Simulation summary

HSE06 run on 2H-aluminum nitride, B-vacancy pair (B_Al–V_N), charge 0, spin 1/2, about Cs symmetry, nucleus: N with 1 B at 1.62 Å and 3 Al at 1.91 to 1.94 Å, 1.62 Å from the atom with the most spin, mean of 2 alike finished: a_iso(¹⁴N) = 9.22 MHz, ¹⁴N anisotropic hyperfine constant b (A∥ = a + 2b) = 1.68 MHz, CQ(¹⁴N) = 1.41 MHz, EFG asymmetry parameter η = 0.25, Voronoi spin population of the atom = 0.035 electrons, PAW-sphere s spin population of the atom = 0.003 electrons
HSE06 run on hexagonal boron nitride, B-H pair (B_N–H_i), at the measured lattice, charge 0, spin 1/2, about Cs symmetry, nucleus: N with 3 B at 1.45 Å, 3.26 Å from the atom with the most spin, mean of 2 alike finished: a_iso(¹⁴N) = 2.20 MHz, ¹⁴N anisotropic hyperfine constant b (A∥ = a + 2b) = 0.83 MHz, CQ(¹⁴N) = -0.10 MHz, EFG asymmetry parameter η = 0.47, Voronoi spin population of the atom = 0.015 electrons, PAW-sphere s spin population of the atom = 0.001 electrons
HSE06 run on beta-Si3N4 (space group P63/m), Si on N's site next to Si on N's site, charge -1, spin 1/2, on the N site with 3 Si at a mean 1.73 Å and the N site with 3 Si at a mean 1.73 Å, about C1 symmetry, nucleus: N with 3 Si at 1.69 to 1.77 Å, 1.77 Å from the atom with the most spin (remark: this charge is never the stable one) finished: a_iso(¹⁴N) = 38.7 MHz, ¹⁴N anisotropic hyperfine constant b (A∥ = a + 2b) = 5.43 MHz, CQ(¹⁴N) = -1.31 MHz, EFG asymmetry parameter η = 0.66, Voronoi spin population of the atom = 0.124 electrons, PAW-sphere s spin population of the atom = 0.013 electrons
r²SCAN on HSE06 geometries run on hexagonal gallium nitride, B-Mg pair (B_Ga–Mg_Ga), charge 0, spin 1/2, about C1 symmetry, nucleus: N with 3 Ga at 1.93 to 1.94 Å, with the most spin (remark: in a test radical the isotropic part was over 25% off the all-electron value) finished: a_iso(¹⁴N) = 55.3 MHz, ¹⁴N anisotropic hyperfine constant b (A∥ = a + 2b) = 36.5 MHz